* ZnGeAs2 (zinc germanium arsenide) [R3m]: r2SCAN Bader volume averaged over Zn sites 15.6 Å^3, Bader volume averaged over Ge sites 20.3 Å^3, Bader volume averaged over As sites 27.6 Å^3
* BaIrGa3 [P-1]: r2SCAN DOS at EF with SOC 0.20 per eV per atom
* Na2MnSi2O6 [Pnnm]: r2SCAN+U Bader volume averaged over Na sites 8.0 Å^3, Bader volume averaged over Mn sites 10.7 Å^3, Bader volume averaged over Si sites 2.8 Å^3, Bader volume averaged over O sites 16.3 Å^3
* LaPd2In3 [P6/mmm]: r2SCAN La 5d partial density of states at the Fermi level per eV per La atom 0.74, La 4f partial density of states at the Fermi level per eV per La atom 0.089, Pd 4d partial density of states at the Fermi level per eV per Pd atom 0.20, In 5s partial density of states at the Fermi level per eV per In atom 0.031, In 5p partial density of states at the Fermi level per eV per In atom 0.40
* NiPt2 [Pnma]: r2SCAN ρ 17.7 g/cm³
* Y5Bi4Te [Immm]: r2SCAN+rVV10 Y 4d PDOS per atom integrated over occupied states 2.0, Bi 6s PDOS per atom integrated over occupied states 1.6, centroid of the occupied Bi 6s PDOS (EF = 0) -11.30 eV, Bi 6p PDOS per atom integrated over occupied states 3.9, centroid of the occupied Bi 6p PDOS (EF = 0) -2.76 eV, Te 5s PDOS per atom integrated over occupied states 1.7
* YSiO [R-3m]: r2SCAN C11 216 GPa, C12 83.1 GPa, C13 57.0 GPa, C33 197 GPa, C44 73.0 GPa, C14 10.2 GPa
* Li3V2O4F2 [P21/m]: r2SCAN+U total magnetic moment per atom 0.27 μ_B/atom
* Cs2Pu2HfSe6 [C2/m]: r2SCAN+rVV10 me* (DOS) 6.5 mₑ, effective density of states at the conduction band edge at room temperature 4.2e+20 cm⁻³, splitting between the lowest CB and the next like-spin CB 0.01 eV, energy of the opposite-spin conduction band minimum above the CBM 0.60 eV, hole effective mass mp* 0.68 mₑ, DOS effective mass m*_DOS (holes) 0.89 mₑ
* SbN2Se2 [C2/m]: r2SCAN+rVV10 reflectivity for light of wavelength 450 nm 31 %, reflectivity for light of wavelength 550 nm 27 %, reflectivity for light of wavelength 633 nm 26 %, reflectivity for light of wavelength 650 nm 27 %
* SrRhPd2B [P4/mmm]: r2SCAN light transmittance τv of a 10 nm layer 21 %, spectral extent of optical hyperbolicity 0.00 eV, average interband dielectric loss factor ε″ over the 800–2500 nm band 22
* Ni2RhTe4 [Imma]: r2SCAN DOS at EF with SOC 0.50 per eV per atom
* MoTeS [P63mc]: r2SCAN+rVV10 shifted to the HSE06 gap refractive index perpendicular to the c axis at 589 nm 5.49, n (E ∥ c, λ = 589 nm) 3.89
* Y2CuAl [Amm2]: r2SCAN unscreened Drude plasma energy 3.24 eV, minimum unscreened plasma energy over polarizations 2.45 eV, lowest plasmon energy 13.06 eV, plasmonic figure of merit −ε′/ε″ at 633 nm 0.55, fraction of incident sunlight absorbed by an opaque specimen 42 %, light transmittance τv of a 10 nm layer 41 %
* LaAg2Zn4 [I4/mmm]: r2SCAN formation energy -0.25 eV atom⁻¹
* K2SnAsH [P21/m]: r2SCAN+rVV10 computed smallest same-k valence-to-conduction gap with SOC 0.87 eV